Calculated properties

| crystal | case | functional | remark | transition level below conduction band (+1/-1) [eV] |
|---|---|---|---|---|
| F on O's site in amorphous In-Zn oxide (In:Zn = 5:1) | at an O site originally bonded to Zn at 1.87 Å, Zn at 1.91 Å, In at 2.03 Å | r²SCAN | a learned potential made the glass; not checked against measurements; one site in one model; in a larger cell the conduction band may take its electrons; includes a lasting rearrangement of the glass | -1.58 |